Computed values

Ba₂F₂ClI (space group P4mm), -0.5% [110] uniaxial strain
functional: GGA-PBEsol
energy relative to the unstrained cell: 0.102 meV/atom
uniaxial stress, positive in tension: -0.230 GPa

AlTiTaO₆ (space group P4₂nm)
functional: MACE-MPA-0+D3(BJ) (machine-learned potential)
volume: 10.4 Å³ per atom

Cu₂SeSO₈ (space group Amm2)
functional: PBE+U
largest spin moment on one atom: 0.784 μB

AgCu₇O₄ (space group P2/m)
functional: r²SCAN
remark: doubtful: it includes the strain energy of another functional's geometry
energy of formation: -0.47 eV per atom

ScMnGe₂O₇ (space group Cmme)
functional: PBE+U
largest spin moment on one atom: 3.840 μB

Al2PAs (space group R3m)
functional: SevenNet-l3i5 (machine-learned potential)
elastic constant C44: 30.84 GPa
Poisson's ratio (Hill average): 0.301
Vickers hardness (empirical estimate): 5.380 GPa
longitudinal speed of sound in a polycrystal: 6.438 km/s
transverse speed of sound in a polycrystal: 3.438 km/s
elastic Debye temperature: 407.9 K

NbPtS₄ (space group P2/m)
functional: PBE+D3(BJ)
volume: 18.8 Å³ per atom

NiSi (space group Pmmn), -2.25% [100] uniaxial strain
functional: r²SCAN
lowest optical phonon at the zone centre (negative if imaginary): 181.2 cm⁻¹